DFT results

Formula & Symmetry & Method & Remark & Result \\
\hline
CaRh2As2 & P4/nmm & r²SCAN & - & mean Bader basin volume (Ca) 13.3 Å³; mean Bader basin volume (Rh) 19.4 Å³; mean Bader basin volume (As) 18.7 Å³ \\
CeOs4As12 & Im-3 & r²SCAN & metallic, and in good metals electrons carry most of the heat & bulk over shear modulus 1.48; longitudinal sound speed 5.38 km/s; transverse sound speed 3.20 km/s; mean sound speed 3.55 km/s; Debye temperature 400 K; minimum lattice thermal conductivity 0.94 W/(m K) \\
Ta$_2$Ac$_3$O$_2$N$_5$ & I4/mmm, tetragonal & r²SCAN & - & nearest neighbours (Ta–N) 2.00 Å; nearest neighbours (Ta–O) 2.28 Å; nearest neighbours (Ac–O) 2.52 Å; nearest neighbours (Ac–N) 2.67 Å \\
ScIrCuIn & F-43m & r²SCAN & - & electrons per atom (filled shells, Sc 3d) 1.9; band centre from the Fermi level (filled shells, Sc 3d) -2.51 eV; electrons per atom (filled shells, Ir 5d) 8.2; band centre from the Fermi level (filled shells, Ir 5d) -2.54 eV; electrons per atom (filled shells, Cu 3d) 9.7; band centre from the Fermi level (filled shells, Cu 3d) -3.31 eV \\
lithium thallium bismuth chloride LiTlBiCl$_5$ & C2/c, monoclinic & r2SCAN+rVV10 & - & nearest neighbours (Li–Cl) 2.33 Å; nearest neighbours (Bi–Cl) 2.70 Å; nearest neighbours (Tl–Cl) 3.13 Å \\
Li2Al2SeS3 & C2 & r²SCAN & - & volume 20.6 Å³ per atom \\
V-Ru-Ir compound V$_2$Ru$_5$Ir & Cm, monoclinic & r²SCAN & - & volume 13.5 Å³ per atom \\
Ce3OsI3 & P21/m & r2SCAN+rVV10 & - & energy above hull 0.0 meV/atom; cohesive energy 4.83 eV/atom; density 6.74 g/cm³; formation energy with spin-orbit coupling -1.095 eV/atom \\